formula	symmetry	system	theory	volume [Å³/atom]
Hf2Sn	I4/mmm	-1.5% biaxial strain in the (001) plane	MACE-MPA-0 (machine-learned potential)	21.3